- Zr4Mg5 in No. 139: DFT-HSE06 (remark: doubtful: it includes the strain energy of another functional's geometry) formation energy 0.01 eV/atom